Simulation summary

## β-silicon nitride (P63/m, #176), O-C pair (O_N–C_Si), charge 0, spin 1/2, on the N site with 3 Si at a mean 1.73 Å, about Cs symmetry, nucleus: Si with 4 N at 1.72 to 1.76 Å, 2.72 Å from the atom with the most spin, mean of 2 alike
DD-PBE0 on HSE06 geometries results
integrated spin magnetization in the atom's Voronoi volume: 0.011 electrons

## α-quartz silicon dioxide (P3221, #154), Sn-F pair (Sn_Si–F_O), charge 0, spin 1/2, about C1 symmetry, nucleus: Si with 4 O at 1.59 to 1.62 Å, 3.31 Å from the atom with the most spin
DFT-HSE06 results
integrated spin magnetization in the atom's Voronoi volume: 0.005 electrons
s-orbital spin population in the atom's PAW sphere: 0.001 electrons
p-orbital spin population in the atom's PAW sphere: 0.002 electrons
integrated d spin density inside the atomic PAW sphere: 0.002 electrons